Computed values

We ran r2SCAN+U, with HSE06's ε∞ on murdochite-type Ni6MnO8 (Fm-3m) and found that its wavenumber of the highest vibrational mode at the Brillouin zone center with TO–LO splitting is 651 cm^-1.

We ran r2SCAN, with HSE06's ε∞ on orthorhombic neodymium orthoferrite and found that its wavenumber of the highest vibrational mode at the Brillouin zone center with TO–LO splitting is 662 cm^-1.